Simulation summary

Formula, Symmetry, Case, Method, Remark, Result
InGaNAs, Pmc2₁, -, PBEsol, -, density of states within about 0.4 eV of the Fermi level 0.181 states/eV per atom; energy of mixing from In2NAs and Ga2NAs in the Pmc21 structure 68.79 meV/atom
Hf₂SSeTe₂, Cm, "neutral vacancy on the S sublattice (V_S) (site 1 of 2), 24-atom host supercell", PBE, -, density of states within about 0.4 eV of the Fermi level 0.384 states/eV per atom
W₆MoN₇, P6̄m2, -, AM05, -, density of states within about 0.4 eV of the Fermi level 0.520 states/eV per atom
fluorite-type Al₂Cu, Fm3̄m, "Sn dopant on an Al site (Sn_Al), substitution level 1/16", PBEsol, -, density of states within about 0.4 eV of the Fermi level 0.277 states/eV per atom
BiTaN₂S, P6̄m2, "neutral vacancy on the S sublattice (V_S) (6-fold site), 30-atom host supercell", r2SCAN, -, density of states within about 0.4 eV of the Fermi level 0.189 states/eV per atom
TiTa2NbC4, R3m, -, PBE, -, density of states within about 0.4 eV of the Fermi level 0.325 states/eV per atom
Pd3RuPt2Si3, Amm2, -, PBEsol, -, density of states within about 0.4 eV of the Fermi level 0.482 states/eV per atom
WRuN, P4/nmm, "neutral vacancy on the Ru sublattice (V_Ru), 24-atom host supercell", PBEsol, -, density of states within about 0.4 eV of the Fermi level 0.671 states/eV per atom
Hf₃Zr₂N₅, C2/m, -, r2SCAN, -, density of states within about 0.4 eV of the Fermi level 0.300 states/eV per atom
Si₂GeSn, R3m, "Bi dopant on a Sn site (Bi_Sn), substitution level 1/7", PBE, doubtful, density of states within about 0.4 eV of the Fermi level 0.180 states/eV per atom
HfNbAlC, P6̄m2, -, r2SCAN, -, density of states within about 0.4 eV of the Fermi level 0.295 states/eV per atom
Ti₂RuCN₂, Imm2, -, r2SCAN, -, density of states within about 0.4 eV of the Fermi level 0.178 states/eV per atom
bcc Sr, -, -, LDA, -, density of states within about 0.4 eV of the Fermi level 1.174 states/eV per atom
Cs₂CuF₆, Fm3̄m, "neutral vacancy on the Cs sublattice (V_Cs), 36-atom host supercell", LDA, doubtful, density of states within about 0.4 eV of the Fermi level 0.400 states/eV per atom; spin polarisation near the Fermi level 50.21 %
HfPtSi₂, Pmc2₁, "Au dopant on a Pt site (Au_Pt), -1.2% biaxial strain in the (010) plane (indexed on the ordered cell), 25% Au doping", r2SCAN, "doubtful: the average over energy may be far from the value at the Fermi level itself, and can even change the other way", density of states within about 0.4 eV of the Fermi level 0.438 states/eV per atom
AuAg, P6̄m2, "neutral Au self-interstitial (Auᵢ), 36-atom host supercell", PBEsol, doubtful, density of states within about 0.4 eV of the Fermi level 0.279 states/eV per atom